Computed values

## TaGaCd₂P₄ (space group Pmm2), Si at the P position (next to 2 Cd and 2 Ta), 1/16 substitution
r2SCAN+rVV10 results
ΔE_sub: 2.25 eV

## LiBe2PbGe (space group P4/nmm), As substituting for Ge, 1 in 6
GGA-PBE results
ΔE_sub: -0.11 eV

## W3MoSe8 (space group P-6m2), Sb substituting for W (site 2 of 2), 1 in 9
rev-vdW-DF2 results
ΔE_sub: 4.15 eV

## NiFe₂ (space group I4/mmm), Pt at the Fe position, (001)-oriented, in-plane biaxial strain of -2%, 1 of 18 sites doped
PET-OMat-S (machine-learned potential) results
ΔE_sub: -0.21 eV

## famatinite-type Cu₃SbSe₄, Sn at the Sb position, 1/4 substitution
MACE-MPA-0 (machine-learned potential) results
ΔE_sub: -0.83 eV

## rocksalt PbTe, Bi at the Pb position, 1/16 substitution
SevenNet-0 (machine-learned potential) results
ΔE_sub: 0.52 eV

## Co₂Ta (space group Fd-3m), Au at the Co position, 1/16 substitution
GGA-PBEsol results
ΔE_sub: 1.19 eV

## LiCu3Al4O8 (space group C2), Ge substituting for Al (site 1 of 3), 1 in 8
MACE-MPA-0 (machine-learned potential) results
ΔE_sub: 4.38 eV

## TiN, Zr at the Ti position, 1/16 substitution
LDA results
remark: doubtful
ΔE_sub: 0.56 eV

## ordered Ta₀.₂₅Nb₀.₇₅O₂ (space group Cmmm), Cl at the O position (site 2 of 3), 1/16 substitution
GGA-PBEsol results
remark: doubtful: it includes the strain energy of another functional's geometry
ΔE_sub: 2.65 eV

## ordered SnS₁.₅Se₀.₅ (space group P2/m), Cl at the Se position, 1/4 substitution
RPBE+D3 results
remark: doubtful: it includes the strain energy of another functional's geometry
ΔE_sub: -0.49 eV

## ordered AlP₀.₇₅As₀.₂₅ (space group R3m), Ga at the Al position (site 3 of 4), 1/16 substitution
PBE+D3(BJ) results
remark: doubtful: it includes the strain energy of another functional's geometry
ΔE_sub: 0.37 eV

## Al₆CuNi₂Pt (space group P3m1), Cd at the Al position (next to 6 Ni), 1/18 substitution
LDA results
remark: doubtful: it includes the strain energy of another functional's geometry
ΔE_sub: 1.44 eV

## TaSiC₂ (space group P3m1), N at the C position (site 1 of 6), 1/24 substitution
r²SCAN results
ΔE_sub: -1.00 eV

## GeBi2Sb2Te7 (space group P3m1), Pb substituting for Bi (site 1 of 2), 1 in 6
SevenNet-0 (machine-learned potential) results
remark: doubtful: it includes the strain energy of another functional's geometry
ΔE_sub: -0.09 eV

## ordered Hf₀.₅Zr₀.₅SeTe (space group P-3m1), In at the Hf position, 1/4 substitution
LDA results
remark: doubtful: it includes the strain energy of another functional's geometry
ΔE_sub: 2.75 eV

## ordered WSe₁.₂₅Te₀.₇₅ (space group Pm), vanadium at the W position (site 2 of 4), 1/8 substitution
GGA-PBE results
remark: doubtful: it includes the strain energy of another functional's geometry
ΔE_sub: -0.47 eV

## TaTi₂HfSi₈ (space group Pm), vanadium at the Ti position (site 2 of 2), 1/4 substitution
optB88-vdW results
remark: doubtful: it includes the strain energy of another functional's geometry
ΔE_sub: 1.13 eV

## InS (space group Pnnm), Sn at the In position, 1/16 substitution
GGA-PBEsol results
remark: doubtful: it relaxed to a cell whose proportions differ from the given one's by over 8%
ΔE_sub: 0.54 eV

## ReCs₂Cl₆ (space group Fm-3m), W at the Re position, 1/4 substitution
GGA-PBEsol results
ΔE_sub: -0.66 eV

## SbSeBr (space group Pnma), I at the Br position, 1/8 substitution
GGA-PBEsol results
ΔE_sub: 0.30 eV

## CrSr₃N₃ (space group P6₃/m), In at the Cr position, 1/4 substitution
GGA-PBE results
ΔE_sub: 2.77 eV

## ordered W₀.₂₅Mo₀.₇₅S₀.₂₅Te₁.₇₅ (space group Pm), Cl at the S position, 1/4 substitution
PBE+D3(BJ) results
ΔE_sub: 0.61 eV

## ordered Al₀.₅In₀.₅GaO₃ (space group R3), Hg at the Al position, 1/4 substitution
GGA-PBEsol results
ΔE_sub: 8.89 eV

## MgLi₁₁ (space group P-6m2), Cd at the Li position (site 4 of 6), 1/44 substitution
r²SCAN results
remark: doubtful: it includes the strain energy of another functional's geometry
ΔE_sub: -0.63 eV

## MoN (space group P6₃/mmc), C at the N position, 1/16 substitution
r²SCAN results
ΔE_sub: 0.37 eV

## CoTe₂ (space group Pnnm), Cd at the Co position, 1/8 substitution
r²SCAN results
ΔE_sub: 0.60 eV

## HgSb₂O₆ (space group P-31m), Si at the Sb position, 1/6 substitution
SevenNet-l3i5 (machine-learned potential) results
ΔE_sub: -2.12 eV

## Ge₃Sb₂Se₆ (space group Cm), Sn at the Sb position (site 1 of 2), 1/6 substitution
PET-OMat-S (machine-learned potential) results
remark: doubtful: it includes the strain energy of another functional's geometry
ΔE_sub: -0.68 eV

## MgGaAlO4 (space group Imma), Bi substituting for Mg, 1 in 4
revTPSS results
remark: doubtful: it includes the strain energy of another functional's geometry
ΔE_sub: 7.24 eV

## CsAlH4 (space group Pnma), Ge substituting for Al, 1 in 4
AM05 results
remark: doubtful: it includes the strain energy of another functional's geometry
ΔE_sub: 1.66 eV

## ordered Sb₂S₁.₅Te₁.₅, Sn at the Sb position (site 2 of 2) in a sheet, 1/8 substitution
optB88-vdW results
remark: doubtful
ΔE_sub: -0.10 eV